Calculated properties

Task: estimate the DFT (r2SCAN) result for an O atom (bonded to 2 Ga and 1 Zn; 3.33 Å from the defect) at interstitial H (charge -1; as H on metal; nearest metals Ga at 1.6 Å, Zn at 1.8 Å, Ga at 3.0 Å, Ga at 3.1 Å and Ga at 3.2 Å) in non-crystalline Ga-Zn oxide of metal composition Ga:Zn = 2:1 (remark: such values missed their lab check; a learned potential made the glass; usually not the lowest form at this charge; includes a lasting rearrangement of the glass; the sign means little, as η is near 1).
Answer: C_Q (e²qQ/h) of ¹⁷O 2.94 MHz and quadrupolar asymmetry 0.97

Q: What does DFT (r2SCAN) give for Hf diffusion via vacancies in MoSi2 (molybdenum disilicide) in I4/mmm (on the Mo sublattice, in a pair with one Mo vacancy)?
A: The QTAIM charge of Hf in the ground-state configuration is 1.21 e, the m_Hf, lowest-energy state is 0 μB, the ΔV_rel (ground state) is 3.7 Å^3, the shortest Hf–Si interatomic distance in the most stable configuration is 2.63 Å and the shortest Hf–Mo interatomic distance in the most stable configuration is 3.21 Å.

Q: What does DD-r²SCAN give for Pd_C in diamond (carbon) (overall spin moment 3 μB when the defect charge is -1, 2 μB when it is -2) (remark: from an extrapolated curve; such barriers missed their lab check, and real ones can be far lower)?
A: The electron capture barrier E_b (classical, CCD, initial charge state q = -1) is 0.01 eV.

Q: What does r²SCAN+rVV10 give for one Ar atom in vitreous TiSi2O6 (solute at rest in its lowest-energy site in one amorphous cell, centred 3.23 Å from the nearest atom of the solute-free host, minimum solute–host separation r(Ar–O) = 3.25 Å) (remark: a learned potential made the glass)?
A: The highest harmonic normal-mode frequency of the gas species with the glass network fixed is 70 cm-1, the 2nd highest harmonic normal-mode frequency of the gas species with the glass network fixed is 50 cm-1 and the 3rd largest harmonic wavenumber of the guest species with the host immobilized is 50 cm-1.

Q: What does r²SCAN ΔSCF on r²SCAN+rVV10 geometries give for a Co atom (in C7H5CoO2; bonded to 7 C) of reacted CoCp(CO)2 (turned into C7H7CoNO2 (with NH2 from the slab, on Hf)) on aminated monoclinic HfO2(001), with 3.8 bridging NH2 and 3.8 bridging OH per nm² (coverage 0.95 per nm²) (remark: not checked against measurements; the surface is metastable, as it has a lower form; other products may be lower; less sure for a transition metal in a compound)?
A: The Co 2p3/2 core-level shift relative to Co bonded to 7 C in gas-phase CpCo(CO)2 is -2.34 eV, the initial-state part of the Co 2p3/2 shift (relative to Co bonded to 7 C in gaseous CoCp(CO)2) is -1.13 eV and the final-state (screening) part of the Co 2p3/2 shift (relative to Co bonded to 7 C in gaseous CoCp(CO)2) is -1.21 eV.

Task: estimate the rev-vdW-DF2 result for an ordered monolayer of the carboxylic acid C12H25NO2 (R-COOH → RCOO* + ½ H2, R = 11-aminoundecyl) on bare Cu(100) surface (5.26 × 10¹⁴ molecules/cm², 2 per cell) (remark: not checked against measurements).
Answer: energy change per molecule on reaction of the gas with the uncoated surface (negative if energy is released) -1.91 eV, area-normalized reaction energy with respect to the uncoated substrate and the vapor (negative values favorable) -10.0 eV/nm² and work function of the surface without the monolayer 4.82 eV

Q: What does r²SCAN+rVV10 give for HfO2 (polar orthorhombic, No. 29) doped with Al and W on 12.5% and 6.25% of the cation sites respectively (zero external stress, random alloy modelled by one Hf26Al4W2O64 SQS)?
A: The ECN(O) is 3.0 and the average bond distance of O to its bonded neighbors is 2.066 Å.

Q: What does r²SCAN-D4/SMD//B3LYP-D4 give for H3O⁺-mediated Si–N hydrolysis in the SiN_x cluster model SiF3-NHSiH3 in aqueous acid (associative pathway, 2 additional explicit waters, etchant concentration 1 mol/L) (remark: this method missed its lab check; ωB97M-V's Si-N barriers are far below those from measured etch rates)?
A: The effective activation Gibbs energy at 25 °C (maximum rise above the lowest preceding minimum, reactants included) is 52.3 kJ mol⁻¹ and the decadic logarithm of the Eyring–Polanyi rate per bond in s⁻¹ at 25 °C with etchant at 1 mol dm⁻³ is 3.6.

Task: estimate the PBEsol ΔSCF on r²SCAN+rVV10 geometries result for a Si atom (bonded to N and 3 C; one of 2 alike) of intact adsorbed SiMe3(NHSiMe3) on bare InP(110) (coverage 0.68 per nm²) (remark: not checked against measurements).
Answer: Si 2p3/2 core-level shift with respect to Si with N and 3 C neighbors in free SiMe3(NHSiMe3) 0.13 eV

Q: What does hybrid DFT (HSE06) give for Fe_Hf in HfZrO4 (HZO) in Pc (overall spin moment 6 μB when the defect charge is 0, 5 μB when it is -1) (remark: the same atoms are lower as another defect; the spin is unsure; such values missed their lab check)?
A: The effective phonon energy ħΩ in charge state 0, along the 0/-1 configuration coordinate is 29 meV, the lattice relaxation energy in charge state -1, starting from the relaxed structure of charge state 0 is 1.31 eV, the Huang–Rhys factor on the q = -1 potential energy surface, starting from the q = 0 structure is 35, the effective phonon energy ħΩ in charge state -1, along the 0/-1 configuration coordinate is 32 meV and the emission bandwidth at 0 K for electron capture by a center of charge 0 is 0.55 eV.

Task: estimate the r²SCAN on r²SCAN+rVV10 geometries result for one HF molecule in Si30B8O72 model of borosilicate glass with four B for every 15 Si (lowest-energy site in one cell, centered 2.69 Å from the nearest atom of the pristine glass, shortest contact H–O 1.75 Å) (remark: not checked against measurements; the glass is a bond-switching model).
Answer: E_sol (vs. free gas, < 0 if bound) -0.39 eV

Q: What does hybrid DFT (HSE06) give for the Be_i-Mg_Ga complex in wurtzite gallium(III) nitride in P63mc (ground-state configuration in each charge state) (remark: not checked against measurements)?
A: The ΔV_rel (q = +1, E_F = E_V) is 7.5 Å^3, the relaxation volume of the defect with charge +1, electron chemical potential at the CBM is 13.6 Å^3, the change in formation energy per unit tensile biaxial strain in the (001) plane for charge state +1 with the Fermi level at the valence band maximum is -103 meV/%, the lowest slope of formation energy vs. tensile strain among defect orientations, uniaxial stress along [100], charge +1, Fermi level at the valence band maximum is -44 meV/% and the upper limit over orientations of the formation energy vs. tensile strain slope, uniaxial stress along [100], charge +1, Fermi energy at the valence band edge is -17 meV/%.